Computed values

Ru2Al3 (I4/mmm), free-standing 0.92 nm diameter [100] nanowire, 15 atoms per repeat, as Al9Ru6 | r2SCAN (remark: another spin state competes) | Fermi-level DOS per atom: 0.429 states/(eV atom)
TaN (Fm-3m, No. 225), isolated 1.91 nm thick (111) slab, 15 atomic layers, both faces Ta-terminated | r2SCAN | Fermi-level DOS per atom: 0.400 states/(eV atom)
Al3Ti (I4/mmm, No. 139), atomic site-swapping disorder, D022 structure, long-range order parameter 0.89, where 1 is ordered and 0 random, begun with parallel moments | r2SCAN on PBEsol geometries (remark: this functional tends to overestimate metals' moments; relaxed without spin) | Fermi-level DOS per atom: 0.44 states/(eV atom) | per-atom energy increase over the pristine crystal: 0.058 eV atom⁻¹
Mo (Im-3m, No. 229), randomly distributed substitutional Pd on Mo sites, 3.0 per 100 lattice sites | PBEsol | Fermi-level DOS per atom: 0.63 states/(eV atom)